Simulation summary

When the aqueous-phase reaction between H2O2 and Ge(OH)3(NHGeF3) forming GeF3(OOH) and Ge(OH)3(NH2) (in pure water, 1 M undissociated molecules, continuum solvation only) is calculated with DLPNO-CCSD(T)/CBS//B3LYP-D4 plus ωB97M-V/SMD solvation (remark: checked against only a few measurements), the reaction Gibbs energy ΔrG at 25 °C is 29.0 kJ mol⁻¹.
When the aqueous-phase reaction between HBr and Zn(OH)(SH)(H2O)2 forming H2S and ZnBr(OH)(H2O)2 (in pure water, 1 M undissociated molecules, continuum solvation only) is calculated with DLPNO-CCSD(T)/CBS//B3LYP-D4 plus ωB97M-V/SMD solvation (remark: checked against only a few measurements), the reaction Gibbs energy ΔrG at 25 °C is -69.6 kJ mol⁻¹.
We ran LC-ωPBE-D3(BJ)/SMD//B3LYP-D4 on the aqueous reaction H2O2 + TiF3(OSi(OH)3) → TiF3(OOH) + Si(OH)4 (undissociated molecules at 1 mol/L in pure water, no explicit solvent) (remark: checked against only a few measurements) and found that its reaction Gibbs energy ΔrG at 25 °C is 5.4 kJ mol⁻¹.
We ran ωB97M-V/C-PCM//B3LYP-D4 on the reaction between H3PO4 and Si(OH)2(CH2OH)(OSiH3) in aqueous solution giving Si(OH)2(CH2OH)(OP(O)(OH)2) and SiH3(OH) (in pure water, 1 M undissociated molecules, continuum solvation only) (remark: checked against only a few measurements) and found that its reaction Gibbs energy ΔrG at 25 °C is -0.4 kJ mol⁻¹.
We ran ωB97M-V/C-PCM//B3LYP-D4 on the aqueous reaction H3PO4 + Al(OH)2(NHAlF(OH)(H2O))(H2O) → P(O)(OH)2(OAlF(OH)(H2O)) + Al(OH)2(NH2)(H2O) (in pure water, 1 M undissociated molecules, continuum solvation only) (remark: checked against only a few measurements) and found that its reaction Gibbs energy ΔrG at 25 °C is -67.7 kJ mol⁻¹.
When the aqueous reaction HOCl + SiH3(GeH3) → HCl + SiH2(OH)(GeH3) (undissociated molecules at 1 mol/L in pure water, no explicit solvent) is calculated with PBE0-D3(BJ)/SMD//B3LYP-D4 (remark: checked against only a few measurements), the reaction Gibbs energy ΔrG at 25 °C is -317.4 kJ mol⁻¹.